Computed values

MgZrF6 in P-31c
functional: r²SCAN0
formation energy: -4.1 eV/atom

CsBaF3 in R3c
functional: HSE06
formation energy: -3.5 eV/atom

Be3MoN3 in P63/mmc
functional: r2SCAN
formation energy: -0.9 eV/atom

HfNbTc2 in Fm-3m
functional: r2SCAN
formation energy: -0.5 eV/atom